Calculations on CdZnS2 (P-4m2) (at 300 K) with r²SCAN yield a lattice heat conductivity of 14 W/(m·K), a lattice thermal conductivity κl in the absence of isotopic disorder of 15 W/(m·K), a κ_lat (grain size 100 nm) of 6.2 W/(m·K), a lattice thermal diffusivity of 8.3 mm²/s, a constant-volume heat capacity of 1.70 MJ/(m³ K) and a heat-capacity-weighted anharmonic phonon linewidth as a percentage of frequency of 1.1.

With r²SCAN, we obtain for full-Heusler Fe2TaAl (Fm-3m) (at 300 K) a lattice heat conductivity of 35 W/(m·K), a lattice thermal conductivity κl in the absence of isotopic disorder of 35 W/(m·K), a κ_lat (grain size 100 nm) of 14 W/(m·K), a lattice thermal diffusivity of 12 mm²/s, a constant-volume heat capacity of 2.87 MJ/(m³ K) and a heat-capacity-weighted anharmonic phonon linewidth as a percentage of frequency of 0.31.

Calculations on AgAlTeSe (I212121, no. 24) (at T = 300 K) with r2SCAN+rVV10 yield a lattice thermal conductivity along the a axis of 0.70 W/(m·K), a lattice thermal conductivity along the b axis of 0.67 W/(m·K) and a κ_lat (c axis) of 0.57 W/(m·K).

With r2SCAN+rVV10, we obtain for FeNbTe3 (P21/m, no. 11) (at T = 600 K) a lattice heat conductivity of 2.1 W/(m·K), a lattice thermal conductivity κl in the absence of isotopic disorder of 2.1 W/(m·K), a κ_lat (grain size 100 nm) of 1.6 W/(m·K), a lattice thermal diffusivity of 1.4 mm²/s, a constant-volume heat capacity of 1.53 MJ/(m³ K) and a heat-capacity-weighted anharmonic phonon linewidth as a percentage of frequency of 2.6.

With r²SCAN, we obtain for calcium pyroniobate (Ca2Nb2O7) (P-1, no. 2) (at T = 600 K) a lattice heat conductivity of 1.7 W/(m·K), a lattice thermal conductivity κl in the absence of isotopic disorder of 1.7 W/(m·K), a κ_lat (grain size 100 nm) of 1.5 W/(m·K), a lattice thermal diffusivity of 0.65 mm²/s, a constant-volume heat capacity of 2.58 MJ/(m³ K) and a heat-capacity-weighted anharmonic phonon linewidth as a percentage of frequency of 6.7.

Calculations on Cu2MgSnSe4 (P-42m) (at 300 K) with r²SCAN yield a lattice thermal conductivity along the a axis of 5.4 W/(m·K), a lattice thermal conductivity along the b axis of 5.4 W/(m·K) and a κ_lat (c axis) of 4.7 W/(m·K).

With r²SCAN, we obtain for CeS2 (Pnma) (at 300 K) a lattice heat conductivity of 2.7 W/(m·K), a lattice thermal conductivity κl in the absence of isotopic disorder of 2.8 W/(m·K), a κ_lat (grain size 100 nm) of 2.0 W/(m·K), a lattice thermal diffusivity of 1.6 mm²/s, a constant-volume heat capacity of 1.70 MJ/(m³ K) and a heat-capacity-weighted anharmonic phonon linewidth as a percentage of frequency of 1.8.

Calculations on ZnMnF6 (P-31c, no. 163) (at T = 300 K) with r2SCAN+U yield a lattice heat conductivity of 4.9 W/(m·K), a lattice thermal conductivity κl in the absence of isotopic disorder of 4.9 W/(m·K), a κ_lat (grain size 100 nm) of 3.7 W/(m·K), a lattice thermal diffusivity of 1.7 mm²/s, a constant-volume heat capacity of 2.93 MJ/(m³ K) and a heat-capacity-weighted anharmonic phonon linewidth as a percentage of frequency of 2.6.

With r2SCAN+U, we obtain for NiFeO3 (R3, no. 146) (at T = 600 K) a lattice heat conductivity of 5.5 W/(m·K), a lattice thermal conductivity κl in the absence of isotopic disorder of 5.5 W/(m·K), a κ_lat (grain size 100 nm) of 4.2 W/(m·K), a lattice thermal diffusivity of 1.4 mm²/s, a constant-volume heat capacity of 3.98 MJ/(m³ K) and a heat-capacity-weighted anharmonic phonon linewidth as a percentage of frequency of 3.3.

With r2SCAN+U, we obtain for MnP2O7 (P21, no. 4) (at T = 600 K) a lattice heat conductivity of 2.6 W/(m·K), a lattice thermal conductivity κl in the absence of isotopic disorder of 2.6 W/(m·K), a κ_lat (grain size 100 nm) of 2.3 W/(m·K), a lattice thermal diffusivity of 0.88 mm²/s, a constant-volume heat capacity of 2.95 MJ/(m³ K) and a heat-capacity-weighted anharmonic phonon linewidth as a percentage of frequency of 3.0.

Calculations on K5AuO2Te (P4/mmm, no. 123) (at T = 300 K) with r2SCAN+rVV10 yield a lattice thermal conductivity along the a axis of 1.8 W/(m·K), a lattice thermal conductivity along the b axis of 1.8 W/(m·K) and a κ_lat (c axis) of 1.9 W/(m·K).

With r²SCAN, we obtain for Sr2PbF6 (Immm, no. 71) (at T = 300 K) a lattice thermal conductivity along the a axis of 3.3 W/(m·K), a lattice thermal conductivity along the b axis of 2.5 W/(m·K) and a κ_lat (c axis) of 2.5 W/(m·K).